Computed values

Compound  Space group  Functional  Remark  Result
hexagonal Sc₅Si₃(0001)/trigonal La₂O₃(0001) interface  -  r2SCAN+rVV10  this method failed a lab check: work of separation  separation work 1.50 J/m^2
Ni₂Si/InGaP₂(110) interface  -  DFT (r2SCAN)  -  interface energy 1.23 J/m^2
orthorhombic MoO₃(100)/monoclinic As₂Te₃(001) interface  -  r2SCAN+rVV10  -  separation work 0.253 J/m^2; closest atomic contact across the interface 2.86 angstrom; dipole potential step across the interface 1.40 eV
a-HfO₂ with a MgTi overlayer  -  r2SCAN with HSE06 band edges  a learned potential made the glass; doubtful  hole injection barrier 4.41 eV
P63/mcm Hf5Al3N(10-10) on F-43m ThNiSn(110)  -  r2SCAN+rVV10 with HSE06 band edges  this method failed a lab check: a barrier's change between two metals on one substrate  electron injection barrier -0.0765 eV; hole injection barrier 0.309 eV
Pnma SrNbO3(010) on P4/nmm ThOS(001)  -  r2SCAN+rVV10  this method failed a lab check: work of separation  separation work 1.57 J/m^2
kesterite-type Cu₂ZnSnS₄(100) with a tetragonal ZnSnP₂(100) overlayer  -  r2SCAN+rVV10 with HSE06 band edges  -  valence band offset ΔEv (positive if lower in Cu₂ZnSnS₄) 0.0286 eV; conduction band offset ΔEc (positive if lower in Cu₂ZnSnS₄) 0.416 eV
Cmcm Gd3NbO7(010) on Cmcm La3TaO7(100)  -  r2SCAN+rVV10  -  separation work 3.08 J/m^2; closest atomic contact across the interface 2.24 angstrom; dipole potential step across the interface 3.14 eV
tetragonal LaOCl(001)/trigonal Ge₂As₂Te₅(0001) interface  -  r2SCAN+rVV10  -  separation work 0.219 J/m^2; closest atomic contact across the interface 3.47 angstrom; dipole potential step across the interface 0.0392 eV
cubic CaSe(100)/SiO₂(001) [I4̄2d] interface  -  r2SCAN+rVV10  -  closest atomic contact across the interface 2.18 angstrom
monoclinic Co₂Al₉(101)/trigonal CaMg₂As₂(0001)  -  r2SCAN+rVV10 with HSE06 band edges  this method failed a lab check: a barrier's change between two metals on one substrate  electron injection barrier 0.878 eV; hole injection barrier 0.965 eV
P-31m InSiTe3(0001) on P63/mmc SrIn2P2(0001)  -  r2SCAN+rVV10 with HSE06 band edges  -  valence band offset ΔEv (positive if lower in SrIn₂P₂) -0.518 eV; conduction band offset ΔEc (positive if lower in SrIn₂P₂) -0.647 eV
face-centered cubic Pt(100)/tetragonal Hg₂GeSe₄(001) interface  -  r2SCAN+rVV10  -  closest atomic contact across the interface 2.39 angstrom; dipole potential step across the interface 0.915 eV
cubic Ge(100) with a tetragonal Rb₂HgO₂(001) overlayer  -  r2SCAN+rVV10 with HSE06 band edges  -  valence band offset ΔEv (positive if lower in Ge) -0.534 eV; conduction band offset ΔEc (positive if lower in Ge) 2.19 eV
C2/c SnNb2O6(100) on P63/mmc InGaO3(0001)  -  r2SCAN+rVV10 with HSE06 band edges  -  valence band offset ΔEv (positive if lower in InGaO₃) 2.06 eV; conduction band offset ΔEc (positive if lower in InGaO₃) 1.24 eV
body-centered cubic Nb(100)/ferroelectric orthorhombic HfO₂(100)  -  r2SCAN+rVV10 with HSE06 band edges  this method failed a lab check: a barrier's change between two metals on one substrate  electron injection barrier 1.46 eV; hole injection barrier 4.58 eV
L12 VRh₃(111)/cubic ScB₁₂(111) interface  -  r2SCAN+rVV10  -  separation work 6.02 J/m^2; closest atomic contact across the interface 2.19 angstrom; contact potential difference Φ(VRh₃) − Φ(ScB₁₂) -0.797 eV
a-Ti₀.₇Mg₀.₃O₁.₇/4H-SiC  -  r2SCAN with hybrid band edges  a learned potential made the glass; this method failed a lab check: barrier for electrons  conduction band offset ΔEc (positive if lower in 4H-SiC) -0.212 eV
orthorhombic La₂TiO₅(100)/rhombohedral NaHoS₂(101̄4) interface, lattice match 2  -  r2SCAN+rVV10  -  separation work 1.25 J/m^2; closest atomic contact across the interface 2.07 angstrom; dipole potential step across the interface -0.102 eV
orthorhombic Ru₅Si₃(100)/wurtzite-stannite Cu₂MgSiS₄(110)  -  r2SCAN+rVV10 with HSE06 band edges  this method failed a lab check: a barrier's change between two metals on one substrate  electron injection barrier 2.04 eV; hole injection barrier 1.07 eV
cubic BaZrO₃(110) with a cubic GaSb(110) overlayer, lattice match 4  -  r2SCAN+rVV10 with HSE06 band edges  -  valence band offset ΔEv (positive if lower in BaZrO₃) 3.99 eV; conduction band offset ΔEc (positive if lower in BaZrO₃) -0.0797 eV
cubic PbF₂(110)/tetragonal AgGaS₂(101) interface  -  r2SCAN+rVV10  -  separation work 0.790 J/m^2; closest atomic contact across the interface 1.86 angstrom; dipole potential step across the interface -1.77 eV
Pbcn MgNb2O6(100) on Pbcm CaNb2O4(010)  -  r2SCAN+rVV10 with HSE06 band edges  -  valence band offset ΔEv (positive if lower in CaNb₂O₄) -4.66 eV; conduction band offset ΔEc (positive if lower in CaNb₂O₄) -1.57 eV
NaCl-type NaI(110) with an orthorhombic Cu₂ZnSiS₄(010) overlayer, lattice match 2  -  r2SCAN+rVV10 with HSE06 band edges  -  valence band offset ΔEv (positive if lower in NaI) 0.957 eV; conduction band offset ΔEc (positive if lower in NaI) -0.812 eV
hexagonal NbSi₂(101̄0)/t-HfO₂(101)  -  r2SCAN+rVV10 with HSE06 band edges  this method failed a lab check: a barrier's change between two metals on one substrate  electron injection barrier 2.06 eV; hole injection barrier 4.25 eV
orthorhombic V₆Si₅(110)/scheelite HfGeO₄(103) interface  -  r2SCAN+rVV10  this method failed a lab check: work of separation  separation work 2.41 J/m^2
Al1 In1 Te3  Cc, monoclinic  an estimate of the branch point (r2SCAN+rVV10)  -  branch-point energy relative to the valence band maximum 0.36 eV
face-centered cubic Pt(111)/orthorhombic LiC(101) interface  -  r2SCAN+rVV10  this method failed a lab check: work of separation  separation work 1.40 J/m^2
rhombohedral Bi₂Se₃(0001) with an orthorhombic K₂SO₄(100) overlayer  -  r2SCAN+rVV10 with HSE06 band edges  -  valence band offset ΔEv (positive if lower in Bi₂Se₃) -0.339 eV; conduction band offset ΔEc (positive if lower in Bi₂Se₃) 7.02 eV
P63/mmc Tb(0001) on R-3m Ba3Nb2O8(0001)  -  r2SCAN+rVV10  -  closest atomic contact across the interface 2.23 angstrom; dipole potential step across the interface 2.61 eV
I41/amd ZrSiO4(110) on Pnma Li3PO4(100)  -  r2SCAN+rVV10  -  separation work 0.491 J/m^2; closest atomic contact across the interface 2.00 angstrom; dipole potential step across the interface 1.21 eV
tetragonal AgAlS₂(101)/cubic InAs(110) interface  -  r2SCAN+rVV10  -  separation work 0.753 J/m^2; closest atomic contact across the interface 2.47 angstrom; dipole potential step across the interface 0.505 eV